Computed values

| Crystal | Symmetry | Theory | Result |
|---|---|---|---|
| Au6BaCa2 | Immm | r2SCAN | unsigned quadrupole coupling constant (QCC) of Ca 0.724 MHz; highest-frequency Ca NQR line 0.148 MHz |
| CaCl4InK | I4mm | r2SCAN+rVV10 | unsigned quadrupole coupling constant (QCC) of Ca 0.539 MHz; highest-frequency Ca NQR line 0.116 MHz; electric field gradient V_zz at In -11.2 ×10²¹ V/m²; asymmetry parameter of the electric field gradient at In 0.00; unsigned quadrupole coupling constant (QCC) of In 208 MHz; highest-frequency In NQR line 34.7 MHz |
| Fe14GeMn | Cmmm | r2SCAN | unsigned quadrupole coupling constant (QCC) of Ge 8.04 MHz; highest-frequency Ge NQR line 1.34 MHz |
| CoO2 | Pnnm | r2SCAN+U | unsigned quadrupole coupling constant (QCC) of O 1.71 MHz; highest-frequency O NQR line 0.510 MHz |
| C32H28Br2CuN4 | P-1 | r2SCAN+rVV10 | unsigned quadrupole coupling constant (QCC) of Br 216 MHz; highest-frequency Br NQR line 110 MHz |
| B2BaO6Rh | R-3 | r2SCAN | unsigned quadrupole coupling constant (QCC) of O 5.81 MHz; highest-frequency O NQR line 1.59 MHz |
| Bi2Li2NaPu | P-3m1 | r2SCAN+rVV10 | unsigned quadrupole coupling constant (QCC) of Li 0.042 MHz; highest-frequency Li NQR line 0.021 MHz; electric field gradient V_zz at Bi 11.2 ×10²¹ V/m²; asymmetry parameter of the electric field gradient at Bi 0.09; unsigned quadrupole coupling constant (QCC) of Bi 115 MHz; highest-frequency Bi NQR line 19.1 MHz |
| Ag3CaPd | P21/m | r2SCAN | unsigned quadrupole coupling constant (QCC) of Pd 59.3 MHz; highest-frequency Pd NQR line 16.9 MHz |
| FeMn2NNi | P4/mmm | r2SCAN | unsigned quadrupole coupling constant (QCC) of N 0.096 MHz; highest-frequency N NQR line 0.072 MHz |
| CuGaMg | P-62m | r2SCAN | unsigned quadrupole coupling constant (QCC) of Ga 24.4 MHz; highest-frequency Ga NQR line 12.3 MHz |
| B2O6SrTe | R-3 | r2SCAN | unsigned quadrupole coupling constant (QCC) of O 4.40 MHz; highest-frequency O NQR line 1.16 MHz |
| BiNa2Rb4Sb | P-6m2 | r2SCAN+rVV10 | unsigned quadrupole coupling constant (QCC) of Sb 17.5 MHz; highest-frequency Sb NQR line 5.25 MHz |
| NaNpVCl6 | P-31c | r2SCAN+U | unsigned quadrupole coupling constant (QCC) of V 0.574 MHz; highest-frequency V NQR line 0.123 MHz; electric field gradient V_zz at Cl -6.12 ×10²¹ V/m²; asymmetry parameter of the electric field gradient at Cl 0.72; unsigned quadrupole coupling constant (QCC) of Cl 12.1 MHz; highest-frequency Cl NQR line 6.54 MHz |
| Bi2La4N | I4/mmm | r2SCAN+rVV10 | unsigned quadrupole coupling constant (QCC) of N 2.23 MHz; highest-frequency N NQR line 1.67 MHz |
| CsLiNp2Te4 | Cmcm | r2SCAN+rVV10 | unsigned quadrupole coupling constant (QCC) of Li 0.049 MHz; highest-frequency Li NQR line 0.025 MHz |
| LaNiIrSnP | P4/nmm | r2SCAN | unsigned quadrupole coupling constant (QCC) of Ni 9.49 MHz; highest-frequency Ni NQR line 4.74 MHz; electric field gradient V_zz at Sn -2.34 ×10²¹ V/m²; asymmetry parameter of the electric field gradient at Sn 0.00; electric field gradient V_zz at P -3.52 ×10²¹ V/m²; asymmetry parameter of the electric field gradient at P 0.00 |
| CKO7PV | P21 | r2SCAN+U | unsigned quadrupole coupling constant (QCC) of V 8.27 MHz; highest-frequency V NQR line 1.75 MHz; electric field gradient V_zz at C 2.74 ×10²¹ V/m²; asymmetry parameter of the electric field gradient at C 0.64; electric field gradient V_zz at P -2.15 ×10²¹ V/m²; asymmetry parameter of the electric field gradient at P 0.79 |
| C15H24CrN3 | R3 | r2SCAN+rVV10 | unsigned quadrupole coupling constant (QCC) of Cr 2.11 MHz; highest-frequency Cr NQR line 1.05 MHz |
| B2LaNi2 | C2/c | r2SCAN | unsigned quadrupole coupling constant (QCC) of Ni 13.0 MHz; highest-frequency Ni NQR line 7.24 MHz; electric field gradient V_zz at B 0.89 ×10²¹ V/m²; asymmetry parameter of the electric field gradient at B 0.59; unsigned quadrupole coupling constant (QCC) of B 0.870 MHz; highest-frequency B NQR line 0.459 MHz |
| AlAu2Ca2 | C2/c | r2SCAN | unsigned quadrupole coupling constant (QCC) of Al 3.86 MHz; highest-frequency Al NQR line 1.10 MHz |
| BiPdS | P213 | r2SCAN | unsigned quadrupole coupling constant (QCC) of S 4.23 MHz; highest-frequency S NQR line 2.12 MHz |
| CuNi3Zn2 | P4/mmm | r2SCAN | unsigned quadrupole coupling constant (QCC) of Zn 0.643 MHz; highest-frequency Zn NQR line 0.193 MHz |
| Cs2Mn(SeO4)2·6H2O Tutton's salt | - | r2SCAN+U | unsigned quadrupole coupling constant (QCC) of Mn 19.2 MHz; highest-frequency Mn NQR line 5.47 MHz; electric field gradient V_zz at Se -1.41 ×10²¹ V/m²; asymmetry parameter of the electric field gradient at Se 0.82 |
| Bi2Hf | I4/mcm | r2SCAN+rVV10 | unsigned quadrupole coupling constant (QCC) of Bi 448 MHz; highest-frequency Bi NQR line 71.1 MHz |